Calculated properties

alpha-quartz SiO2 (P3221), C on O's site next to C on O's site, charge 0, atom: C with 1 C at 1.39 Å and 2 Si at 1.86 to 1.89 Å, part of the defect by PBEsol ΔSCF on r2SCAN geometries (remark: such values missed their lab check) -> C 1s core-level binding energy shift relative to substitutional C on the Si site in charge state 0 -7.51 eV